DFT results

Formula & Symmetry & Functional & Remark & Heat of formation [eV atom⁻¹] \\
\hline
NbW$_{2}$MoSe$_{8}$ & P3m1, trigonal & MS0 & doubtful: it includes the strain energy of another functional's geometry & -0.61 \\
Ag3Bi2 & C2/m & DFT (r2SCAN) & - & 0.16 \\